Simulation summary

Within r²SCAN, the La2Y3 (11-20) surface (R-3m) (slab thickness = 5.4 Å) is found to have a density of states within about 0.2 eV of the Fermi energy of 1.665 states/eV per atom. Within r²SCAN, F4H4O2RbV (C2/c) is found to have a unit-cell edge length a of 11.95 Å, a unit-cell parameter b of 6.289 Å and a lattice constant c of 9.136 Å. B2Pt3 (R-3c) was studied in MS-B86bl, where its density of states within about 0.4 eV of the Fermi energy equals 0.143 states/eV per atom. Within PBEsol+U, the PbFCl-type cerium oxychloride (100) surface (P4/nmm) (slab thickness = 4.0 Å) is found to have a specific surface energy of 0.53 J/m². Within r²SCAN, SSc3Zn (Cmcm) is found to have a θ_D from the mean sound velocity of 427.4 K. CoFe2Ni2 (R-3m) was studied in BEEF-vdW, where its density of states within about 0.2 eV of the Fermi energy equals 1.089 states/eV per atom, its spin polarization near the Fermi level equals -71.46 % and its max. atomic spin moment m_s equals 2.567 μB. Within LDA, a neutral O interstitial (O_{i}) in Hf3Se8Sn (P2/m) (24-atom supercell, referenced to the pure elements) (remark: doubtful: it includes the strain energy of another functional's geometry) is found to have a defect formation energy of -2.54 eV. Within HSE06, Mg2Pt3Si (R-3m) is found to have a density of states within about 0.4 eV of the Fermi energy of 0.192 states/eV per atom.